First-principles data

Compound; Symmetry; System; Functional; Remark; Result
diamond cubic Si; Fd-3m; Se on Si's site next to a vacancy of Si, charge +1, spin 1/2, about Cs symmetry, nucleus: Se with 3 Si at 2.43 to 2.44 Å, part of the defect, 3.9 Å from the atom with the most spin; PBEsol on HSE06 geometries; -; Voronoi atomic spin population ρ 0.010 electrons
4H-carborundum; -; hydrogen–magnesium complex (Hᵢ–Mg_{Si}), 4H polytype, charge +1, spin 1, on the quasi-cubic site of Si, about Cs symmetry, nucleus: Si with 4 C at 1.85 to 1.88 Å, 1.85 Å from the atom with the most spin, mean of 2 alike; PBEsol on HSE06 geometries; -; Voronoi atomic spin population ρ 0.005 electrons
monoclinic HfO2; P21/c; N on O's site next to interstitial H, charge -1, spin 1/2, on the O site with 3 Hf at a mean 2.08 Å, about C1 symmetry, nucleus: Hf with 7 O at 2.08 to 2.25 Å, 3.26 Å from the atom with the most spin; HSE06; this charge is never the stable one; "Voronoi atomic spin population ρ 0.168 electrons; s contribution to the site's PAW-sphere spin magnetisation 0.001 electrons; p contribution to the site's PAW-sphere spin magnetisation 0.002 electrons; d-orbital spin population in the atom's PAW sphere 0.143 electrons"
beta-trisilicon tetranitride; -; phosphorus–boron complex (P_{Si}–B_{Si}), charge -1, spin 1/2, about C1 symmetry, nucleus: Si with 4 N at 1.73 to 1.74 Å, 4.89 Å from the atom with the most spin; HSE06; this charge is never the stable one; "Voronoi atomic spin population ρ 0.009 electrons; s contribution to the site's PAW-sphere spin magnetisation 0.004 electrons; p contribution to the site's PAW-sphere spin magnetisation 0.005 electrons; d-orbital spin population in the atom's PAW sphere 0.001 electrons"
alpha-quartz silicon(IV) oxide; P3₂21; tin–carbon complex (Sn_{Si}–C_{O}), charge +1, spin 1/2, about C1 symmetry, nucleus: Sn with 2 O at 1.97 to 2.30 Å, part of the defect, 3.03 Å from the atom with the most spin; DD-PBE0 on HSE06 geometries; this charge is never the stable one; Voronoi atomic spin population ρ 0.017 electrons